Calculated properties

formula	system	theory	remark	greatest depth of the He (below the host's highest atom, negative above it) [Å]	greatest recoil energy of any of the slab's atoms [eV]
uncovered W(100) substrate	one impact of a neutral 25 eV He atom, normal incidence, impact line 0.55 Å from a top W atom and 1.49 Å from another W atom 1.5 Å below the top, slab at 0 K	PBEsol molecular dynamics	not checked against measurements; the slab relaxed to another structure in this functional; one trajectory, not a mean	0.52	1.42